First-principles data

* Cu (Fm-3m), Ti_Cu + N_i defect complex, 108-site supercell: r²SCAN (remark: not checked against measurements; only an order of magnitude, with no vibrational entropy) log10 of the equilibrium association constant K = [XY]/([X][Y]) in dilute solution at 100 °C (pair and free-solute concentrations per host atom) 20.7, log10 of the equilibrium association constant K = [XY]/([X][Y]) in dilute solution at 400 °C (pair and free-solute concentrations per host atom) 11.8